Computed values

Task: estimate the r2SCAN+U result for quadruple perovskite YbCu3Mn4O12.
Answer: Yb-5d N(EF) per eV per Yb atom 0.004, Yb-4f N(EF) per eV per Yb atom 3.73, Cu-3d N(EF) per eV per Cu atom 0.023, Mn-3d N(EF) per eV per Mn atom 0.31 and O-2p N(EF) per eV per O atom 0.081

Task: estimate the r2SCAN meta-GGA result for Ca2AmNbO6 [Pc, monoclinic].
Answer: E above hull 22 meV atom⁻¹, energy of cohesion 6.21 eV atom⁻¹, mass density 6.37 g cm⁻³ and SOC-corrected formation energy -3.230 eV atom⁻¹